{"compound": "amorphous mixed oxide of indium, gallium and zinc in the atomic proportions 1:3:6", "system": "11 O atoms (those within 4 Å of the defect) at an O vacancy (charge +2; the missing O was bonded to 2 Ga and 1 Zn; nearest metals Ga at 1.8 Å, Zn at 1.9 Å, Ga at 2.7 Å, In at 3.1 Å and Zn at 3.1 Å)", "method": "r2SCAN", "remark": "not checked against measurements; a learned potential made the glass; without the cell's charged background, about 0.2 eV higher per unit of positive charge", "mean O 1s ΔBE (initial state, same atoms, defective minus defect-free) [eV]": -0.07}
{"compound": "cubic Sc2O3", "system": "selenium replacing oxygen", "method": "r2SCAN", "Se–Sc nearest-neighbour bond length for charge 0 [Å]": 2.38, "Se displacement from the ideal lattice site, charge state 0 [Å]": 0.39, "Se–Sc nearest-neighbour bond length for charge -2 [Å]": 2.38, "Se displacement from the ideal lattice site, charge state -2 [Å]": 0.37}
{"compound": "F-covered amorphous Al2O3 (7.2 F atoms/nm²)", "system": "ligand transfer F* + Zn(C2H5)2 → C2H5* + ZnF(C2H5), which hands C2H5 to a top Al atom (originally bonded to 2 O and 2 F), 1.11 nm² surface cell", "method": "r2SCAN+rVV10", "remark": "one patch of a glass that a learned potential made; the surface is metastable, as it has a lower form", "length of the newly formed C-Al bond in the product [Å]": 1.93}
{"compound": "a-WO3", "system": "reaction W-O + H2S → W-SH + H-O of one molecule with one W-O bond, one scissile bond of 1.94 Å selected for a low-lying transition state, with 5 O around the target W and 2 W around the leaving O, whose other bond is at 105° to it", "method": "rev-vdW-DF2 on r2SCAN+rVV10 geometries", "remark": "the same calculation in r2SCAN+rVV10 missed its lab check on reaction energies; a learned potential made the glass; other bonds change too; its cells are open ones, with large voids; the search is unsure in glasses with a metal; the attacked bond doesn't fully break; counted from a lower form of the glass", "ΔrE relative to the infinitely separated molecule and glass, negative if exoergic [eV]": -0.69}
{"compound": "reaction Ru(C6H6)(chd)* + O* → Ru(chd)* + cyclo[CH(O)CHCHCHCHCH]* on Ru(0001) precovered with 5.0 O per nm²", "system": "1.59 nm² cell, chd: 1,3-cyclohexadiene", "method": "harmonic transition-state theory on r2SCAN+rVV10//rev-vdW-DF2", "remark": "the same calculation in rev-vdW-DF2 missed its lab check on clean surfaces' barriers; only an estimate, as no saddle converged; may be too fast, as any rise to the separated fragments isn't counted", "log10 of the forward rate constant in site⁻¹ s⁻¹ at 200 °C and unit coverages": -0.3, "log10 of the forward rate constant in site⁻¹ s⁻¹ at 300 °C and unit coverages": 1.9, "log10 of the forward rate constant in site⁻¹ s⁻¹ at 400 °C and unit coverages": 3.5}
{"compound": "amorphous ternary oxide containing gallium and zinc in a mole ratio of 1 to 2", "system": "O atom (bonded to 1 Ga and 2 Zn; 2.87 Å from the defect) at interstitial H (charge -1; as H on metal; nearest metals Zn at 1.7 Å, Ga at 1.8 Å, Ga at 2.7 Å, Zn at 2.8 Å and Zn at 3.0 Å)", "method": "r2SCAN", "remark": "such values missed their lab check; a learned potential made the glass; usually not the lowest form at this charge; includes a lasting rearrangement of the glass", "oxygen-17 quadrupolar coupling C_Q [MHz]": 4.22, "η (EFG)": 0.54}
{"compound": "Ge(111) with a single hydrogen atom chemisorbed on each first-layer germanium atom", "system": "etch step (*Ge)SiH(OH)2 + HF(g) + H2O(g) → *GeH + H2O(g) + SiHF(OH)2(g) (HF breaking the last Si-Ge back bond, with H2O as the proton's relay), 1.25 nm² surface cell", "method": "transition-state theory on rev-vdW-DF2//r2SCAN+rVV10", "remark": "r2SCAN+rVV10 missed its lab check on barriers", "log10 k (k in s⁻¹, reaction from the adsorbed state, 25 °C)": -4.3, "log10 k (k in s⁻¹, reaction from the adsorbed state, 250 °C)": 2.3, "log10 k (k in s⁻¹, reaction from the adsorbed state, 600 °C)": 5.8}
{"compound": "amorphous ternary oxide containing gallium and zinc in a mole ratio of 1 to 5", "system": "O atom (bonded to 4 Zn; 2.83 Å from the defect) at an O vacancy holding one H (charge +1; as H on metal; the missing O was bonded to 5 Zn; nearest metals Zn at 2.1 Å, Zn at 2.1 Å, Zn at 2.4 Å, Zn at 2.4 Å and Zn at 2.8 Å)", "method": "r2SCAN", "remark": "not checked against measurements; a learned potential made the glass; without the cell's charged background, about 0.2 eV higher per unit of positive charge; with the core hole its sign may differ", "O 1s binding energy shift in the initial-state approximation, relative to the O mean in the pristine film [eV]": 0.12, "initial-state chemical shift of the O 1s XPS binding energy from the same atom's defect-free value [eV]": 0.02}
{"compound": "TiC", "space_group": "Fm-3m", "system": "I bound to the C vacancy, I coordination: 6 Ti + 12 C, incl. E_f of the C vacancy, μ_I from I2(g), μ_C from elemental C", "method": "RPBE on rescaled r2SCAN geometries", "remark": "not checked against measurements; the small cell strains the trapped impurity, raising its energy", "energy of solution ΔE_sol (ZPE not included) [eV]": 6.61, "solution energy including r2SCAN zero-point energy [eV]": 6.65}
{"compound": "gaseous InF3(py)", "system": "name: trifluoro(pyridine)indium", "method": "binary-encounter-Bethe (BEB) theory on G0W0 levels//ωB97X-D3(BJ)", "remark": "not checked against measurements", "total cross section for ionization by electron impact at 100 eV [Å²]": 19.5, "total cross section for ionization by electron impact at 200 eV [Å²]": 16.8, "total cross section for ionization by electron impact at 500 eV [Å²]": 10.6, "total cross section for ionization by electron impact at 1000 eV [Å²]": 6.65}
{"compound": "amorphous SiO2 on amorphous InGaZnO4 (model 2)", "system": "Ga atom (bonded to 4 O at 1.75 to 1.94 Å; 3.3 Å from the defect's centre; 4.8 Å into the amorphous InGaZnO4 from the interface) at an O vacancy with added H (charge +3; 2.4 Å into the amorphous InGaZnO4 from the interface) in a stack", "method": "r2SCAN ΔSCF on HSE06 geometries", "remark": "atoms' shifts narrowly missed their lab check; one small model of the interface; includes a wider rearrangement of the stack; an unsure alignment; atoms move off their sites; the passivant doesn't stay bonded at the defect", "Ga 2p BE shift (reference: mean peak position inside the amorphous InGaZnO4, defect absent) [eV]": 0.69}
{"compound": "amorphous mixed oxide of indium, gallium and zinc in the atomic proportions 4:1:1", "system": "In atom (neighbours O at 2.13, 2.16, 2.20, 2.25 and 2.28 Å; H at 1.78 Å; nearest metal In at 3.21 Å; 1.78 Å from the defect) at an O vacancy holding two H (charge 0; as two H on metals; the missing O was bonded to 3 In; nearest metals In at 2.1 Å, In at 2.2 Å, In at 2.2 Å, In at 3.0 Å and In at 3.4 Å)", "method": "LAK ΔSCF on r2SCAN geometries", "remark": "not checked against measurements; a learned potential made the glass", "core-electron binding energy shift ΔCEBE of In 3d from the In mean in the defect-free film [eV]": -0.12}
{"compound": "amorphous mixed oxide of indium, gallium and zinc in the atomic proportions 4:2:3", "system": "O atom (bonded to 2 In, 1 Ga and 1 Zn; 3.02 Å from the defect) at an O vacancy holding one H (charge -1; as H on metal; the missing O was bonded to 1 In, 1 Ga and 1 Zn; nearest metals Ga at 1.8 Å, Zn at 2.5 Å, In at 2.6 Å, Zn at 3.0 Å and In at 3.5 Å)", "method": "r2SCAN", "remark": "such values missed their lab check; a learned potential made the glass; it may ionize in a larger cell; metals trap two of the electrons, and in HSE06 such forms are almost never as stable as charge +1", "oxygen-17 quadrupolar coupling C_Q [MHz]": 2.79, "η (EFG)": 0.31}
{"compound": "gaseous VO(OiPr)2", "system": "name: diisopropoxooxovanadium", "method": "binary-encounter-Bethe (BEB) theory on Hartree-Fock orbitals with an ωB97M-V threshold", "remark": "not checked against measurements", "total cross section for ionization by electron impact at 12 eV [Å²]": 0.279}
{"compound": "homogeneous gas-phase protolytic reaction between SiBr2(NH2)2 and NH3 producing SiBr(NH2)3 and HBr", "method": "PBE0-D3(BJ)//ωB97X-D3(BJ)", "ΔrH(298 K) [kJ/mol]": 30.0}
{"compound": "GaP", "system": "copper replacing gallium, charge 0, spin 1, about C3v symmetry, nucleus: P with 4 Ga at 2.36 to 2.37 Å, 5.98 Å from the atom with the most spin, mean of 3 alike", "method": "PBEsol on HSE06 geometries", "remark": "sensitive to the k-mesh; the isotropic part lacks core polarization; in a test radical the isotropic part was over 25% off the all-electron value", "³¹P isotropic hyperfine interaction a_iso [MHz]": 5.43, "axial hyperfine parameter b of phosphorus-31 (with A∥ = a + 2b) [MHz]": 4.01}